First-principles data

At the r²SCAN level, tetragonal RuRh2Pt (I4/mmm) shows a formation energy of 0.0 eV per atom. At the r²SCAN level, tetragonal MoMn2GeN (P4/mbm) shows a formation energy of -0.3 eV per atom.